Simulation summary

Crystal  Space group  measured  Functional  Remark  Result
lead(II) oxide (PbO)  P4/nmm  formation enthalpy = -217.3 kJ/mol (litharge, 298 K)  LDA  doubtful: it includes the strain energy of another functional's geometry  enthalpy of formation -1.33 eV atom⁻¹
HfN8PbSi4  P1  -  GFN1-xTB (tight binding)  -  conduction-band effective mass 1.16 m0